Calculations on interstitial W in Ga7AlAs8 (F-43m) (an ordered alloy) with DD-RSH-CAM (remark: a lower state may be missing; a further charge may be stable; this method missed its lab check) yield a lower end of the stable charge-state range of 0.00 e.

Calculations on the transition state of the gas-phase protolysis WCl2F4 + HCl → WCl3F3 + HF (singlet path) with ωB97X-D3(BJ) yield an imag. freq. (abs. value) of 488 cm-1 and a Hirshfeld partial charge summed over the first reactant's atoms of -0.02 e.

With r2SCAN-D4//ωB97X-D3(BJ), we obtain for the reactant-complex minimum on the gas-phase potential energy surface for the oxidative addition RuCl₄ + N₂H₄ → Ru(NH₂)₂Cl₄ (singlet spin state) (remark: not checked against measurements; a ground state's spin is unsure; spin-contaminated) a H − H(separated reactants) at 298 K of -129.0 kJ mol⁻¹.

Calculations on F-43m 3C-SiC with Zn impurities filling 6.25% of the C sites (N_Zn = 3.0×10²¹ cm⁻³) (periodic dopants in charge state q = 0, undoped lattice parameters from r2SCAN, w/o SOC) with LAK on r2SCAN geometries (remark: not checked against measurements; the valence band edge is ill-defined) yield a mean energy of the minority-spin Zn p level in the conduction band (above the valence band edge) of 2.15 eV, a bottom of the minority-spin Zn p level in the conduction band (above the valence band edge) of 1.98 eV, a top of the minority-spin Zn p level in the conduction band (above the valence band edge) of 2.40 eV, a filling of the minority-spin Zn p level in the conduction band of 0.0 % and a share on Zn of the minority-spin Zn p level in the conduction band of 28 %.

With B3LYP-D4/C-PCM, we obtain for the aqueous cleavage of the Si-O bond of SiF-O at a corner of the prism Si6O9, on the edge between its two triangles, whose other corners bear H (a cluster model of SiO2) by HF2⁻ (microsolvated by 3 extra waters, 1 mol/L etchant, associative route) (remark: this method missed its lab check) a free energy difference at 25 °C between the two points that fix the ωB97M-V barrier (upper minus lower) of 33.0 kJ mol⁻¹.

Calculations on the gas-phase protolysis SiF4 + CH3C(O)OH → SiF3OC(CH3)(O) + HF with CCSD(T)//ωB97X-D3(BJ) yield an enthalpy of reaction at 298 K of 50.3 kJ mol⁻¹.

Calculations on Bi migration along the fcc Ir Σ11 (113)[1-10] symmetric tilt GB with r²SCAN (remark: this method missed its lab check) yield a diffusion barrier of the Bi_IrV_Ir pair along [1-10] of 2.66 eV and a diffusion barrier of the Bi_IrV_Ir pair along [33-2] of 3.51 eV.

With rev-vdW-DF2, we obtain for SiHI<sub>3</sub>(ads) → SiHI<sub>2</sub>(ads) + I(ads) on tetragonal MoSi<sub>2</sub>(110) (Mo/Si termination) (remark: this method missed its lab check; it probably has a faster way to split; further bonds break past the saddle) a forward activation barrier from the adsorbed reactant of 0.32 eV and an E<sub>TS</sub> relative to the gas-phase reactant of -2.76 eV.